crystal; space group; method; isotropic shear modulus μ (Hill approximation) [GPa]; aggregate Young's modulus Y (VRH) [GPa]; Poisson's ratio (Hill); Vickers hardness (empirical model) [GPa]; polycrystalline longitudinal elastic wave velocity v_l [km/s]; speed of sound (shear waves, polycrystal) [km/s]
Ga2InSbAs2; Imm2; PET-OMAD-S (machine-learned potential); 26.10; 67.37; 0.291; 3.941; 4.004; 2.175